Computed values

- surface step H2* + O* → OH* + H* on an Ru(10-15) slab carrying 8.9 preadsorbed O atoms per nm², 1.35 nm² cell: optB88-vdW//rev-vdW-DF2 (remark: the same calculation in rev-vdW-DF2 missed its lab check on clean surfaces' barriers; the layer rearranges into a higher form than its reference, and a lower one may exist; the search may have missed a lower arrangement of the layer) activation barrier from the separately adsorbed reactants 0.44 eV, reverse activation barrier from the separately adsorbed products 1.25 eV, energy of the transition state less that on the clean surface, both relative to the gas 1.23 eV